Calculated properties

Sm3GaO6 (space group Cmc21) | r2SCAN+rVV10 | G 62 GPa | Young's modulus 163 GPa
Y2CoIn8 (space group P4/mmm), (100) surface | DFT-r2SCAN | E_surf 0.9 J/m2
ordered AgCd0.5Zn1.5InS4 (space group P1) | DFT-r2SCAN | bulk modulus K 65 GPa
Cu2CdGeSe2S2 (space group C2) | r2SCAN, of the electrons alone, at long wavelengths | optical refractive index 3.101 | birefringence Δn 0.173
silver orthosilicate (space group P42/n), temperature: 300 | Boltzmann equation in PET-MAD, on a structure that the potential relaxed and DFT didn't | MLIP-BTE fraction of phonon thermal conductivity arising from intermode tunneling at 300 K 25.39 % | relative contribution of four-phonon processes to the scattering of heat-carrying modes at 300 K, from the Boltzmann transport equation with a machine-learned potential 20.9 % | thermal-conductivity-weighted median phonon mean free path at 300 K from the BTE with a machine-learning interatomic potential 3.6 nm | lattice thermal conductivity along the a axis at 300 K from the Boltzmann transport equation with a machine learning interatomic potential 1.15 W/m-K | κ_L along b at 300 K (BTE, MLIP) 1.15 W/m-K | κ_ph ∥ c (300 K, BTE, ML potential) 0.80 W/m-K
YPt2Al (space group Fm-3m) | DFT-r2SCAN | enthalpy of formation -1.0 eV/atom
KSrNb2O6F (space group Immm) | DFT-r2SCAN | calculated minimum direct band gap 3.21 eV
ZrAuGa (space group P-6m2) | r2SCAN+rVV10 | density 10.80 g cm⁻³ | formation energy with respect to competing phases -33 meV atom⁻¹ | cohesive energy E_c 4.93 eV/atom | total DOS at the Fermi energy 0.30 per eV per atom
Ta5Mo (space group P4/mmm), (102) surface | DFT-r2SCAN | E_surf 2.8 J/m2
Ti5Sn3O (space group P63/mcm) | DFT-r2SCAN | G 70 GPa | Young's modulus 177 GPa
chalcopyrite zinc silicon phosphide (space group I-42d) | Boltzmann equation in r2SCAN | ratio of coherence conductivity κ_c to total lattice thermal conductivity κ_L at 300 K (BTE with the r2SCAN functional) 0.58 % | κ_L,max/κ_L,min at 300 K (r2SCAN, BTE) 1.01 | smallest principal value of the lattice thermal conductivity tensor at 300 K from the Boltzmann transport equation with r²SCAN 27.64 W/m-K | mean relative spectral width of the phonon modes at 300 K from Boltzmann transport theory at the r²SCAN level 0.62 % | average lattice thermal conductivity at 300 K from the Boltzmann transport equation with r2SCAN 27.76 W/m-K
Cs2LiGa3F12 (0001) surface (space group R-3m) | DFT-r2SCAN (remark: may be polar) | E_surf 0.6 J/m2
BiMg2O2(AsO4) (space group Cmcm), (130) surface | DFT-r2SCAN | VBM depth below vacuum 5.9 eV
calcium zinc oxysulfide (space group P63mc), temperature: 300, grain: 20, mass of: Ca, mass: 150.0 | Boltzmann equation in r2SCAN, with Ca's mass set to 150 | off-diagonal share of the phonon thermal conductivity at 300 K from r2SCAN Boltzmann transport with one atomic species assigned a different mass 0.92 % | four-phonon scattering fraction for heat-carrying modes at 300 K from the Boltzmann transport equation with r2SCAN and an altered atomic mass for one element 9.7 % | Λ_50 at 300 K (phonon BTE, r2SCAN, mass of one element changed) 35.6 nm | BTE-calculated LTC along the a axis at 300 K using r2SCAN with one element assigned a different mass 6.92 W/m-K | κ_L along b at 300 K (r2SCAN, phonon BTE, modified mass for one element) 6.92 W/m-K | κ_ph ∥ c (300 K, phonon BTE, DFT-r2SCAN, modified mass for one element) 5.92 W/m-K
γ-SeO2 (space group Pmc21) | DFT-HSE06 | calculated minimum direct band gap 5.28 eV
Th2Mo2C3 (001) surface (space group C2/m) | DFT-r2SCAN | E_surf 1.8 J/m2
cubic antiperovskite manganese copper nitride, double counting: fixed, bands: r2scan, kelvin: 600 | r2SCAN+DMFT at 600 K with no U on the anions and a fixed double counting | relative resistivity variation (assumed scattering rate 1/τ → 0.1/τ) 1 % | S²σ (paramagnetic, DMFT, T = 600 K) 0.0 μW/(cm K²) | κ_el (DMFT, PM phase, T = 600 K) 6.73 W/m-K
Y2FeCrO6 (space group P21/c) | DFT-HSE06 | calculated minimum direct band gap 3.08 eV
MgGa2SnN4 (space group I-42m) | evGW0 | calculated electronic band gap 2.8 eV
HgGa4As4S (space group R3m) | r2SCAN+rVV10, without spin-orbit coupling, at 300 K | electron DOS mass 0.06 mₑ | hole DOS mass 0.90 mₑ
ZnMnTe2 (space group P-4m2) | r2SCAN+rVV10 (remark: without scattering by spins) | lattice contribution to the thermal conductivity along a at 300 K (Boltzmann transport, r2SCAN functional) 10.30 W/m-K | component of the lattice thermal conductivity tensor along b at 300 K (DFT-r2SCAN, BTE) 10.30 W/m-K | c-axis κ_lat at 300 K from first-principles Boltzmann transport (r²SCAN) 9.27 W/m-K | r2SCAN-BTE orientationally averaged lattice thermal conductivity at 300 K in the isotopically pure limit 10.19 W/m-K | largest eigenvalue of κ_lat (r2SCAN, phonon BTE, T = 300 K) 10.30 W/m-K
CdPb2Bi2 (space group I4/mmm) | r2SCAN, intrinsic part, bands filled at 300 K | collinear spin Hall conductivity from r2SCAN with spins parallel to the spin current 25 ħ/e S/cm | intrinsic spin Hall conductivity calculated with r²SCAN 951 ħ/e S/cm
Ca4OF6 (space group P42/nmc) | DD-RSH-CAM | calculated energy by which the lowest direct gap exceeds the band gap with the DD-RSH-CAM functional 0.00 eV
Y2Te (space group I4/mmm) | r2SCAN+rVV10, for the best-conducting or the mean polarisation (remark: above a zero of ε1 at 0.81 eV that is too damped to count) | lowest plasmon energy for the electric field along the most conductive direction or averaged over directions 14.88 eV
Ta3W5 (space group R-3m) | DFT-r2SCAN | density 18.31 g cm⁻³ | formation energy with respect to competing phases 18 meV atom⁻¹ | cohesive energy E_c 8.06 eV/atom | total DOS at the Fermi energy 0.47 per eV per atom
TiTa3N4 (space group Pm-3m) | DFT-r2SCAN | enthalpy of formation -1.2 eV/atom
NbI4 (space group Cmc21), (111) surface | r2SCAN+rVV10 | E_surf 0.2 J/m2
ordered Ga0.75Al0.25N (space group Cm) | B3LYP | average volume per atom 11 Å^3/atom
TbMn2Ge2 (112) surface (space group I4/mmm) | DFT-r2SCAN | E_surf 1.3 J/m2
Sc6CoRu5 (space group Immm) | r2SCAN, with independent particles | Im(ñ) of the film at 193 nm 2.64 | thin-film refractive index (n) at λ = 193 nm 0.98 | layer thickness d (OD = 3, λ = 193 nm) 42 nm
SrCaYRuO6 (space group Pc) | DFT-HSE06 | calculated electronic band gap 2.5 eV
diboron tetrafluoride (101) surface (space group P21/c) | r2SCAN+rVV10 | E_surf 0.2 J/m2